Computed values

Compound; Space group; Functional; Bulk modulus B0 [GPa]
strontium gold phosphide (Sr2AuP); Fm-3m, no. 225; SOGGA11; 37
intermetallic CaYIr2Ga; Imm2, no. 44; PET-MAD-S 1.6 (machine-learned potential); 110